DFT-PBEsol predicts that the (001) surface of iron diantimonide (Pnnm) (7.8 Å film) (remark: doubtful) has an average nearest-neighbor distance ⟨d_NN⟩ of 2.463 Å, a separation of the film's two opposite outermost atomic planes of 6.177 Å and a minimum interatomic distance of 2.430 Å.
DFT (r2SCAN) gives the (100) surface of AlBaGa₃ (I4mm) (9.1 Å film) an average nearest-neighbor distance ⟨d_NN⟩ of 2.823 Å, a separation of the film's two opposite outermost atomic planes of 7.242 Å and a minimum interatomic distance of 2.627 Å.
DFT (r2SCAN) predicts that the (010) surface of Ca₃Ge₄Zn₂ (C2/m) (4.2 Å film) has an average nearest-neighbor distance ⟨d_NN⟩ of 2.673 Å, a separation of the film's two opposite outermost atomic planes of 2.288 Å and a minimum interatomic distance of 2.497 Å.
DFT (r2SCAN) gives the (101̄0) surface of MgRhY (P6̄2m) (6.3 Å film) an average nearest-neighbor distance ⟨d_NN⟩ of 2.705 Å, a separation of the film's two opposite outermost atomic planes of 4.985 Å and a minimum interatomic distance of 2.641 Å.
DFT (r2SCAN) predicts that the (010) surface of Rh5Si3 (Pbam) (5.1 Å film) has an average nearest-neighbor distance ⟨d_NN⟩ of 2.353 Å, a separation of the film's two opposite outermost atomic planes of 4.214 Å and a minimum interatomic distance of 2.292 Å.
r²SCAN+rVV10 gives an isolated sheet of Bi₂GaSbTe₆ (Pm) (2 layers) an average nearest-neighbor distance ⟨d_NN⟩ of 2.927 Å, an out-of-plane distance between the outermost atoms of 17.94 Å and a mean spacing of neighbouring layers of 10.39 Å.
DFT-PBEsol predicts that a (110)-oriented film of AuLa₃Zn₂ (about 8 Å thick, with Ag for the outermost Au) has an average nearest-neighbor distance ⟨d_NN⟩ of 3.129 Å, an out-of-plane distance between the outermost atoms of 5.208 Å and a d_NN between a substituted site and the rest of the film of 3.133 Å.
DFT (r2SCAN) predicts that the (110) surface of NbNi2Zn3 (P4/mmm) (8.1 Å film) has an average nearest-neighbor distance ⟨d_NN⟩ of 2.483 Å, a separation of the film's two opposite outermost atomic planes of 6.335 Å and a minimum interatomic distance of 2.405 Å.
DFT (r2SCAN) gives the (110) surface of Co₂Fe₅NiPt₂ (P4mm) (5.7 Å film) an average nearest-neighbor distance ⟨d_NN⟩ of 2.463 Å, a separation of the film's two opposite outermost atomic planes of 4.280 Å and a minimum interatomic distance of 2.335 Å.
DFT (r2SCAN) gives the (112̄0) surface of Al₄IrNi₂Rh (R3̄m) (6.2 Å film) an average nearest-neighbor distance ⟨d_NN⟩ of 2.495 Å, a separation of the film's two opposite outermost atomic planes of 4.338 Å and a minimum interatomic distance of 2.438 Å.
DFT-PBEsol gives a (10-11) film of Nb6Ni7 (about 8 Å thick, with Ta for the outermost Nb) an average nearest-neighbor distance ⟨d_NN⟩ of 2.489 Å, an out-of-plane distance between the outermost atoms of 7.416 Å and a d_NN between a substituted site and the rest of the film of 2.504 Å.
r²SCAN+D3(BJ) gives a sheet of Zr2TiSe3Te3 (Cm) (2 layers) an average nearest-neighbor distance ⟨d_NN⟩ of 2.690 Å, an out-of-plane distance between the outermost atoms of 10.17 Å and a mean spacing of neighbouring layers of 6.526 Å.